{"compound": "CuPo", "space_group": "F4̄3m, no. 216", "method": "r2SCAN meta-GGA", "remark": "without LO-TO splitting", "ω_max(Γ) [1/cm]": 164}
{"compound": "SnSi₇C₂Ge₆", "space_group": "R3m, no. 160", "method": "PET-OMat-S (machine-learned potential)", "remark": "without LO-TO splitting", "ω_max(Γ) [1/cm]": 722}
{"compound": "CaPuO4", "space_group": "R-3m", "method": "DFT (PBEsol)", "remark": "without LO-TO splitting", "ω_max(Γ) [1/cm]": 646}
{"compound": "YGaN₂", "space_group": "P3m1, no. 156", "method": "PET-OMAD-S (machine-learned potential)", "remark": "without LO-TO splitting", "ω_max(Γ) [1/cm]": 670}
{"compound": "PbAl₂ZrO₆", "space_group": "R32, no. 155", "method": "MACE-MPA-0 (machine-learned potential)", "remark": "without LO-TO splitting", "ω_max(Γ) [1/cm]": 739}
{"compound": "H-type La₂Si₂O₇", "space_group": "P1̄, no. 2", "system": "uniaxial strain ∥ [010]: -0.8%", "method": "r2SCAN meta-GGA", "remark": "without LO-TO splitting", "ω_max(Γ) [1/cm]": 1033}
{"compound": "V₂Ru", "space_group": "P3̄m1, no. 164", "method": "HSE06 hybrid DFT", "remark": "without LO-TO splitting", "ω_max(Γ) [1/cm]": 308}
{"compound": "Zr₂V₂Si₃", "space_group": "C2/m, no. 12", "method": "PET-OMAD-S (machine-learned potential)", "remark": "without LO-TO splitting", "ω_max(Γ) [1/cm]": 417}
{"compound": "Ca₃Ag₂AsP₃", "space_group": "Cm, no. 8", "method": "PET-OMAD-S (machine-learned potential)", "remark": "without LO-TO splitting", "ω_max(Γ) [1/cm]": 363}
{"compound": "NaLi₂Rh₃Te₆", "space_group": "R3̄, no. 148", "method": "MACE-MPA-0+D3(BJ) (machine-learned potential)", "remark": "without LO-TO splitting", "ω_max(Γ) [1/cm]": 244}
{"compound": "Pb2CdSnTe4", "space_group": "R-3m", "method": "SevenNet-l3i5 (machine-learned potential)", "remark": "without LO-TO splitting", "ω_max(Γ) [1/cm]": 134}
{"compound": "VPtSe₂Te₂", "space_group": "P3̄m1, no. 164", "method": "rVV10", "remark": "without LO-TO splitting", "ω_max(Γ) [1/cm]": 243}